r²SCAN run on Pd₂Fe₂ZrHf₂As₄ (Pm, #6) finished: mean net atomic charge of Hf from Bader analysis = 1.68 e, mean net atomic charge of Zr from Bader analysis = 1.58 e, mean net atomic charge of Fe from Bader analysis = 0.12 e, mean net atomic charge of Pd from Bader analysis = -0.52 e, mean net atomic charge of As from Bader analysis = -1.04 e
r2SCAN+rVV10 run on C₁₅H₁₃NO₃ (P1̄, #2) finished: H–N nearest-neighbor distance = 1.01 angstrom, C–H nearest-neighbor distance = 1.08 angstrom, C–O nearest-neighbor distance = 1.22 angstrom, dNN(C–C) = 1.39 angstrom, C–N nearest-neighbor distance = 1.39 angstrom